First-principles data

At the HSE06+D3(BJ) level, the point defect S_i^0 in VMo2TaS8 in P-6m2 (36-site supercell) (remark: doubtful: the cells may differ in a second way, such as a distortion that only some of them made, so their differences needn't come from the stated change) shows a M_tot per cell of 5.719 μ_B and a largest atomic spin magnetic moment of 1.159 μ_B. At the TASK level, the point defect Pb_Ga (site 2 of 3) in In2Ga3AlP6 in Pm (1 out of 6) (remark: doubtful) shows a M_tot per cell of 0.251 μ_B and a largest atomic spin magnetic moment of 0.038 μ_B. According to rVV10, the point defect P_Se (site 3 of 5) in InGa7Te3Se5 in P3m1 (1 out of 15) (remark: doubtful) has a M_tot per cell of 0.124 μ_B and a largest atomic spin magnetic moment of 0.029 μ_B. At the DFT (PBEsol) level, a neutral In vacancy in InAl3P4 in Cm (48-atom cell) (remark: doubtful: the moment doesn't fit the electron count, so bands are partly filled on this k-mesh) shows a M_tot per cell of 1.249 μ_B and a largest atomic spin magnetic moment of 0.231 μ_B. According to DFT (PBEsol), the point defect C_O (site 3 of 3) in double perovskite MgLa2TiO6 (1 out of 24) has a M_tot per cell of 2 μ_B and a largest atomic spin magnetic moment of 1.001 μ_B. According to DFT-LDA, Bi substituting for Te (next to 2 Sb and 1 Y) in K2YSbTe4 in P2/m (1 in 16) has a M_tot per cell of 0.986 μ_B and a largest atomic spin magnetic moment of 0.252 μ_B. At the optB86b-vdW level, the point defect V_Cl^0 (site 2 of 3) in SnCl2 (stannous chloride) in C2/m (27-site supercell) shows a M_tot per cell of 0.999 μ_B and a largest atomic spin magnetic moment of 0.378 μ_B. At the DFT (PBEsol) level, the point defect V_P^0 in BaSrPBr in R3m (28-site supercell) (remark: doubtful) shows a M_tot per cell of 0.123 μ_B and a largest atomic spin magnetic moment of 0.002 μ_B. According to DFT (PBEsol), the point defect Pd_Mg in cubic magnesium peroxide (1 out of 16) has a M_tot per cell of 2 μ_B and a largest atomic spin magnetic moment of 1.177 μ_B. According to DFT-LDA, the point defect Na_Zn in B1 zinc oxide (1 out of 27) (remark: doubtful) has a M_tot per cell of 0.000 μ_B and a largest atomic spin magnetic moment of 0.000 μ_B. According to TPSS, Sn substituting for As in NaScAs2O7 in C2 (25% Sn) has a M_tot per cell of 1 μ_B and a largest atomic spin magnetic moment of 0.609 μ_B. According to DFT (PBEsol), the point defect C_N in ZnTiN2 (zinc titanium nitride) in I-42d (1 out of 16) has a M_tot per cell of 1 μ_B and a largest atomic spin magnetic moment of 0.319 μ_B. At the r2SCAN meta-GGA level, the point defect Sr_La in CsRbLa2O4 in P-6m2 (1 out of 8) shows a M_tot per cell of 1 μ_B and a largest atomic spin magnetic moment of 0.147 μ_B. According to DFT (PBEsol), the point defect Sb_Se (next to 1 La, 3 Na and 2 Y) in Na2LaYSe4 in P2/m (1 out of 16) has a M_tot per cell of 0.903 μ_B and a largest atomic spin magnetic moment of 0.381 μ_B. According to WC, a neutral Nb vacancy (4-fold site) in ZnTiNb2O8 in P2 (24-atom cell) has a M_tot per cell of 5 μ_B and a largest atomic spin magnetic moment of 0.999 μ_B. At the DFT (PBEsol) level, the point defect V_In^0 in AgInSeO5 in C2/c (32-site supercell) (remark: doubtful: the moment doesn't fit the electron count, so bands are partly filled on this k-mesh) shows a M_tot per cell of 1.273 μ_B and a largest atomic spin magnetic moment of 0.382 μ_B. According to PBEsol+U, a neutral O vacancy in H4FeO2Br2 in C2/m (36-atom cell) has a M_tot per cell of 16 μ_B and a largest atomic spin magnetic moment of 3.738 μ_B. At the DFT-LDA level, vanadium replacing titanium in Hf2TiSiC4 in P3m1 (1 out of 4) (remark: doubtful) shows a M_tot per cell of 0.060 μ_B and a largest atomic spin magnetic moment of 0.006 μ_B. At the DFT (PBEsol) level, O substituting for Cl in K4HClBr2 in P2/m (1 in 4) shows a M_tot per cell of 1 μ_B. According to DFT (PBEsol), the point defect V_Fe^0 (12-fold site) in Fe7GaN2 in Fm-3m (40-site supercell) (remark: doubtful) has a M_tot per cell of 37.69 μ_B. At the HSE06 hybrid DFT level, the point defect V_Te^0 (site 4 of 4) in ordered PbSe0.375Te0.625 in P-4m2 (32-site supercell) (remark: doubtful) shows a M_tot per cell of 0.250 μ_B and a largest atomic spin magnetic moment of 0.050 μ_B. At the HSE06 hybrid DFT level, the point defect Ba_Cs in CsRbZn2P2 in P-3m1 (1 out of 4) (remark: doubtful) shows a M_tot per cell of 0.500 μ_B and a largest atomic spin magnetic moment of 0.083 μ_B. At the r2SCAN meta-GGA level, the point defect In_Zn in spinel Sc2ZnO4 (1 out of 4) (remark: doubtful) shows a M_tot per cell of 0.208 μ_B and a largest atomic spin magnetic moment of 0.036 μ_B. At the TASK level, N substituting for O (next to 2 H) in H2FePO5 in C2/c (10% N) (remark: not the ground state) shows a M_tot per cell of 9 μ_B and a largest atomic spin magnetic moment of 4.140 μ_B. According to vdW-DF2, the point defect Pb_Sb in a sheet of CoSb2O3Br2 (dopant: Pb, 25%) (remark: not the ground state) has a M_tot per cell of 7 μ_B and a largest atomic spin magnetic moment of 2.674 μ_B. At the DFT (PBEsol) level, the point defect Se_S in CsCeS2 in R-3m (1 out of 14) shows a M_tot per cell of 7 μ_B and a largest atomic spin magnetic moment of 0.905 μ_B. According to rev-vdW-DF2, the point defect P_Se (site 2 of 3) in ordered ReS0.5Se1.5 in P-1 (1 out of 18) has a M_tot per cell of 0.997 μ_B and a largest atomic spin magnetic moment of 0.238 μ_B. According to r²SCAN+D3(BJ)-ATM, the point defect Se_I in NaH4O2I in P-1 (1 out of 6) has a M_tot per cell of 1 μ_B and a largest atomic spin magnetic moment of 0.507 μ_B. At the r2SCAN meta-GGA level, the point defect Ni_B in wurtzite boron phosphide (1 out of 36) (remark: doubtful: the moment doesn't fit the electron count, so bands are partly filled on this k-mesh) shows a M_tot per cell of 1.122 μ_B and a largest atomic spin magnetic moment of 0.508 μ_B. According to HSEsol, the point defect V_Br^0 in a sheet of YBr3 (yttrium bromide) (32-site supercell) has a M_tot per cell of 1 μ_B. According to r²SCAN+D3(BJ)-ATM, the point defect Zr_V (site 2 of 2) in SrTa2V2O11 in Cm (1 out of 4) (remark: doubtful: the cell isn't fully relaxed) has a M_tot per cell of 1 μ_B and a largest atomic spin magnetic moment of 0.766 μ_B. According to PBEsol+SOC, Na substituting for Sn in rutile SnO2 in P42/mnm (25% Na) (remark: doubtful: a missing or small moment may come from starting with too little spin, or none) has a M_tot per cell of 0.000 μ_B and a largest atomic spin magnetic moment of 0.000 μ_B.